ordered Zr<sub>0.25</sub>Ti<sub>0.75</sub>O<sub>2</sub> [Cmmm], -1.6% biaxial strain in the (010) plane
functional: GGA-PBE
remark: doubtful
mean electron effective mass: 1.00 m_e

Mg<sub>5</sub>PbS<sub>3</sub>Se<sub>3</sub> [Cm], at 4 GPa
functional: r²SCAN
mean electron effective mass: 0.88 m_e

In<sub>6</sub>SSe<sub>5</sub>, 2D sheet, -1% uniaxial strain along a shortest lattice vector
functional: r²SCAN
mean electron effective mass: 0.21 m_e

NbO<sub>6</sub>Pb<sub>2</sub>Sc [Amm2]
functional: GGA-PBE
remark: doubtful
mean electron effective mass: 0.90 m_e

O<sub>5</sub>SnW [Cm], +0.75% biaxial strain in the (001) plane
functional: r²SCAN
mean electron effective mass: 1.70 m_e

α-Al2O3 [R-3c], -2.4% biaxial strain in the (0001) plane
functional: optB88-vdW
mean electron effective mass: 0.39 m_e

ilmenite KO<sub>3</sub>Sb, +6.75% shear strain between [0001] and [11-20]
functional: LDA
mean electron effective mass: 0.43 m_e

M'-LuO<sub>4</sub>Ta [P2/c], +2% uniaxial strain along [010]
functional: GGA-PBE
remark: doubtful
mean electron effective mass: 2.02 m_e

6H-SeZn [P6<sub>3</sub>mc], +1.5% uniaxial strain along [1-100]
functional: GGA-PBEsol
mean electron effective mass: 0.09 m_e
lab value: unstrained SeZn (F-43m): electron mass = 0.1451 m_e (polaron mass, cyclotron resonance)

C<sub>5</sub>HfSi<sub>4</sub> [I-4m2]
functional: GGA-PBE
mean electron effective mass: 0.31 m_e

Rb5AgSe3 [P-62m]
functional: r²SCAN+D3(BJ)
mean electron effective mass: 0.30 m_e

GaTaC2 [P63mc]
functional: GGA-PBE
mean electron effective mass: 0.57 m_e